Simulation summary

| compound | system | theory | net spin on all the F atoms [electrons] | net spin on all the Hf atoms [electrons] | net spin on all the N atoms [electrons] | net spin on all the O atoms [electrons] | net spin on all the Si atoms [electrons] |
|---|---|---|---|---|---|---|---|
| hafnon (hafnium silicate) | defect pair of F incorporated on the O sublattice and N incorporated on the O sublattice, Q = +1, S = 1/2, point group ~Cs | r²SCAN on HSE06 geometries | 0.00 | -0.02 | 0.85 | 0.16 | 0.01 |